DFT results

At the r²SCAN+rVV10 level, monoclinic Sn₇F₁₆ in C2/c shows a compression modulus of 23 GPa.